DFT results

| crystal | symmetry | lab value | theory | result |
|---|---|---|---|---|
| triclinic Tl4NaO2I | P-1, triclinic | - | r2SCAN+rVV10 | density 7.78 g/cm³; cohesive energy 3.01 eV/atom |
| tetragonal Al3CuRh4 | I4/mmm, tetragonal | - | r²SCAN | density 8.84 g/cm³; cohesive energy 5.47 eV/atom; states at Fermi level 0.34 per eV per atom |
| Rb2AgVSe4 | I-42m | - | r2SCAN+rVV10 | density 4.84 g/cm³; energy above competing phases 74 meV/atom; cohesive energy 3.51 eV/atom |
| triclinic Cr7Se9Cl3 | P1, triclinic | - | r²SCAN | density 4.75 g/cm³; energy above competing phases 30 meV/atom; cohesive energy 3.65 eV/atom |
| hexagonal TaZrP2 | P6_3/mmc, hexagonal | - | r²SCAN | density 8.02 g/cm³; energy above competing phases 120 meV/atom; cohesive energy 6.28 eV/atom; states at Fermi level 0.43 per eV per atom |
| CaPbTc2O6 | Pmn21 | - | r²SCAN | density 7.36 g/cm³; energy above competing phases 18 meV/atom; cohesive energy 5.40 eV/atom |
| orthorhombic Ta2O4IBr | Amm2, orthorhombic | - | r2SCAN+rVV10 | density 7.27 g/cm³; energy above competing phases 2 meV/atom; cohesive energy 6.33 eV/atom |
| Zr3Pd3Bi4 | I-43d | - | PBE | density 10.49 g/cm³; energy above competing phases 71 meV/atom; cohesive energy 4.42 eV/atom |
| K2CuAlC6 | Imma | - | r²SCAN | density 2.18 g/cm³; energy above competing phases 353 meV/atom; cohesive energy 5.22 eV/atom |
| triclinic Fe3CoCs3O8 | P1, triclinic | - | r2SCAN+U | density 4.35 g/cm³; energy above competing phases 16 meV/atom |
| ScBH | R-3m | - | PBE | density 3.33 g/cm³; energy above competing phases 52 meV/atom; cohesive energy 4.92 eV/atom; states at Fermi level 0.33 per eV per atom |
| tetragonal BeCo2Si | P4/mmm, tetragonal | - | r²SCAN | density 6.81 g/cm³; energy above competing phases 49 meV/atom; cohesive energy 4.93 eV/atom; states at Fermi level 0.21 per eV per atom |
| rhombohedral SnFe8 | R-3, rhombohedral | - | r²SCAN | density 8.27 g/cm³; energy above competing phases 24 meV/atom; cohesive energy 4.49 eV/atom; states at Fermi level 0.51 per eV per atom |
| Al4SiC4 | P63mc | density 3.03 g/cm³ (hexagonal) | PBE | density 2.97 g/cm³; energy above competing phases 139 meV/atom; cohesive energy 5.50 eV/atom |
| monoclinic CsBC2O6 | C2, monoclinic | - | PBE | density 3.04 g/cm³; energy above competing phases 12 meV/atom; cohesive energy 5.88 eV/atom |
| monoclinic Al2MnC2 | P2/c, monoclinic | - | r²SCAN | density 3.87 g/cm³; cohesive energy 5.11 eV/atom |